When the reaction Ni(Cp)* → Ni(cyclo[CCHCHCHCH])* + H* on Ni/Si-terminated NiSi(111) is calculated with harmonic transition-state theory on RPBE//rev-vdW-DF2 (remark: a much lower path may exist), the log10 of the rate constant of the forward reaction in s⁻¹ at 200 °C is -6.0, the log10 of the rate constant of the forward reaction in s⁻¹ at 300 °C is -2.8, the log10 of the rate constant of the forward reaction in s⁻¹ at 400 °C is -0.6 and the log10 of the reverse reaction rate per site in s⁻¹ at unit coverages and 300 °C is -3.2.
We ran harmonic transition-state theory on optB88-vdW//rev-vdW-DF2 on the reaction CpH* → (Cp)* + H* on Al/Rh-terminated RhAl(110) (remark: the same calculation in rev-vdW-DF2 missed its lab check on barriers) and found that its log10 of the rate constant of the forward reaction in s⁻¹ at 200 °C is 4.6, its log10 of the rate constant of the forward reaction in s⁻¹ at 300 °C is 6.1, its log10 of the rate constant of the forward reaction in s⁻¹ at 400 °C is 7.2, its log10 of the reverse reaction rate per site in s⁻¹ at unit coverages and 300 °C is 4.3 and its log10 of the reaction probability per incident gas molecule at 300 °C is -0.1.
When loss of one Br atom from adsorbed SiH2Br to the surface, forming SiH2* and Br*, on Si-terminated MoSi2(112) in the tetragonal phase is calculated with harmonic transition-state theory on optB88-vdW//rev-vdW-DF2 (remark: the same calculation in rev-vdW-DF2 missed its lab check on barriers), the log10 of the rate constant of the forward reaction in s⁻¹ at 200 °C is 7.1, the log10 of the rate constant of the forward reaction in s⁻¹ at 300 °C is 8.0, the log10 of the rate constant of the forward reaction in s⁻¹ at 400 °C is 8.6 and the log10 of the reverse reaction rate per site in s⁻¹ at unit coverages and 300 °C is 4.3.
We ran harmonic transition-state theory on optB88-vdW//rev-vdW-DF2 on the reaction Zr(CH3NCH2)(N(CH3)2)* → Zr(N(CH3)2)* + CH3NCH2* on Si-terminated ZrSi2(021) (axes c < a < b) (remark: the same calculation in rev-vdW-DF2 missed its lab check on barriers; the saddle has no imaginary mode on a rigid slab) and found that its log10 of the rate constant of the forward reaction in s⁻¹ at 200 °C is 1.6, its log10 of the rate constant of the forward reaction in s⁻¹ at 300 °C is 3.6, its log10 of the rate constant of the forward reaction in s⁻¹ at 400 °C is 5.0 and its log10 of the reverse reaction rate per site in s⁻¹ at unit coverages and 300 °C is 4.4.
When cyclo[CCCHCHCHCH]* → CCHCHCHCHC* on Mo(110) is calculated with harmonic transition-state theory on RPBE//rev-vdW-DF2, the log10 of the rate constant of the forward reaction in s⁻¹ at 200 °C is -0.1, the log10 of the rate constant of the forward reaction in s⁻¹ at 300 °C is 2.0, the log10 of the rate constant of the forward reaction in s⁻¹ at 400 °C is 3.6 and the log10(k_rev/s⁻¹) at 300 °C is 1.3.
We ran harmonic transition-state theory on rev-vdW-DF2 on the reaction dmbd* + O* → CH3C(CH)C(CH2)CH3* + OH* on Ru(10-15) (dmbd: 2,3-dimethylbutadiene) (remark: this method missed its lab check on barriers) and found that its log10(kf/s⁻¹) at 200 °C, per site at unit coverages is -4.1, its log10(kf/s⁻¹) at 300 °C, per site at unit coverages is -1.2, its log10(kf/s⁻¹) at 400 °C, per site at unit coverages is 0.8 and its log10 of the reverse reaction rate per site in s⁻¹ at unit coverages and 300 °C is 2.5.
When the surface reaction CH3CC_ads → CH3C_ads + C_ads at the Si-terminated (110) surface of Mo3Si is calculated with harmonic transition-state theory on optB88-vdW//rev-vdW-DF2 (remark: the same calculation in rev-vdW-DF2 missed its lab check on barriers), the log10 of the rate constant of the forward reaction in s⁻¹ at 200 °C is -3.0, the log10 of the rate constant of the forward reaction in s⁻¹ at 300 °C is -0.1, the log10 of the rate constant of the forward reaction in s⁻¹ at 400 °C is 1.9 and the log10 of the reverse reaction rate per site in s⁻¹ at unit coverages and 300 °C is 7.1.
When the decomposition of surface-bound CH2NCH to surface-bound CH2N and CH on silicon-terminated TaSi2(10-12) is calculated with harmonic transition-state theory on optB88-vdW//rev-vdW-DF2 (remark: the same calculation in rev-vdW-DF2 missed its lab check on barriers; the surface itself rearranges; the barrier may be far too high, as the path may not begin at the reactant's lowest pose), the log10 of the rate constant of the forward reaction in s⁻¹ at 200 °C is 3.1, the log10 of the rate constant of the forward reaction in s⁻¹ at 300 °C is 4.9, the log10 of the rate constant of the forward reaction in s⁻¹ at 400 °C is 6.2 and the log10 of the reverse reaction rate per site in s⁻¹ at unit coverages and 300 °C is -2.2.
When the reaction Rh(CH2CHCH)(CO)2* → Rh(CO)2* + CH2CHCH* on Rh(111) precovered with 9.9 O per nm² (1.01 nm² cell) is calculated with harmonic transition-state theory on rev-vdW-DF2 (remark: this method missed its lab check on clean surfaces' barriers; the layer rearranges into a higher form than its reference, and a lower one may exist; the search may have missed a lower arrangement of the layer), the log10 of the rate constant of the forward reaction in s⁻¹ at 200 °C is -0.9, the log10 of the rate constant of the forward reaction in s⁻¹ at 300 °C is 1.7, the log10 of the rate constant of the forward reaction in s⁻¹ at 400 °C is 3.6 and the log10 of the reverse reaction rate per site in s⁻¹ at unit coverages and 300 °C is 0.8.
We ran harmonic transition-state theory on rev-vdW-DF2 on the surface reaction IrF6(ads) + B(ads) → IrF5(ads) + BF(ads) on Ir(111) (remark: this method missed its lab check on barriers; the saddle is only one stage's, and another may be higher; DFT didn't follow the whole path) and found that its log10(kf/s⁻¹) at 200 °C, per site at unit coverages is 8.1, its log10(kf/s⁻¹) at 300 °C, per site at unit coverages is 8.8, its log10(kf/s⁻¹) at 400 °C, per site at unit coverages is 9.4 and its log10 of the reverse reaction rate per site in s⁻¹ at unit coverages and 300 °C is -16.7.
When *Al(C2H5)2 + *ScI3 → *Al(C2H5)2I + *ScI2 on the mixed Al/Sc-terminated Al3Sc(111) surface is calculated with harmonic transition-state theory on rev-vdW-DF2 (remark: this method missed its lab check on barriers; a lower path, on which other bonds change too, may exist), the log10(kf/s⁻¹) at 200 °C, per site at unit coverages is -0.6, the log10(kf/s⁻¹) at 300 °C, per site at unit coverages is 1.7 and the log10(kf/s⁻¹) at 400 °C, per site at unit coverages is 3.3.
When the reaction Ir(CH3C(O)CHC(CH2)O)(acac)* → Ir(acac)* + CH3C(O)CHC(CH2)O* on Si-terminated IrSi(011) (axes b < a < c) (acac: acetylacetonate) is calculated with harmonic transition-state theory on optB88-vdW//rev-vdW-DF2 (remark: the same calculation in rev-vdW-DF2 missed its lab check on barriers; the barrier may be too low, as DFT didn't follow the whole path; the barrier may be far too high, as the path may not begin at the reactant's lowest pose), the log10 of the rate constant of the forward reaction in s⁻¹ at 200 °C is 5.1, the log10 of the rate constant of the forward reaction in s⁻¹ at 300 °C is 6.9, the log10 of the rate constant of the forward reaction in s⁻¹ at 400 °C is 8.1 and the log10 of the reverse reaction rate per site in s⁻¹ at unit coverages and 300 °C is 1.9.
When the reaction CH3NH* → CH2NH* + H* on Hf/N-terminated HfN(100) is calculated with harmonic transition-state theory on r²SCAN+rVV10//rev-vdW-DF2 (remark: the same calculation in rev-vdW-DF2 missed its lab check on barriers; the program warned about an electronic state), the log10 of the rate constant of the forward reaction in s⁻¹ at 200 °C is 4.7, the log10 of the rate constant of the forward reaction in s⁻¹ at 300 °C is 6.2, the log10 of the rate constant of the forward reaction in s⁻¹ at 400 °C is 7.2 and the log10 of the reverse reaction rate per site in s⁻¹ at unit coverages and 300 °C is 3.6.
When the decomposition of surface-bound Al(C2H5)3F to surface-bound Al(C2H5)2F and C2H5 on aluminum-terminated RuAl(100) is calculated with harmonic transition-state theory on optB88-vdW//rev-vdW-DF2 (remark: the same calculation in rev-vdW-DF2 missed its lab check on barriers; no saddle, as the path falls straight to the products), the log10 of the rate constant of the forward reaction in s⁻¹ at 200 °C is 9.0, the log10 of the rate constant of the forward reaction in s⁻¹ at 300 °C is 9.2, the log10 of the rate constant of the forward reaction in s⁻¹ at 400 °C is 9.3 and the log10 of the reverse reaction rate per site in s⁻¹ at unit coverages and 300 °C is 7.1.
We ran harmonic transition-state theory on rev-vdW-DF2 on the reaction HfI* → Hf* + I* on Si-terminated HfSi(210) (axes b < c < a) (remark: this method missed its lab check on barriers) and found that its log10 of the rate constant of the forward reaction in s⁻¹ at 200 °C is 2.8, its log10 of the rate constant of the forward reaction in s⁻¹ at 300 °C is 4.7, its log10 of the rate constant of the forward reaction in s⁻¹ at 400 °C is 6.0 and its log10 of the reverse reaction rate per site in s⁻¹ at unit coverages and 300 °C is 13.1.
We ran harmonic transition-state theory on rev-vdW-DF2 on the reaction Ta((CH3)3CN)(NH2)* → Ta((CH3)3CN)* + NH2* on N-terminated ε-TaN(10-11) (remark: this method missed its lab check on barriers) and found that its log10 of the rate constant of the forward reaction in s⁻¹ at 200 °C is 2.8, its log10 of the rate constant of the forward reaction in s⁻¹ at 300 °C is 4.6, its log10 of the rate constant of the forward reaction in s⁻¹ at 400 °C is 5.9 and its log10 of the reverse reaction rate per site in s⁻¹ at unit coverages and 300 °C is 6.8.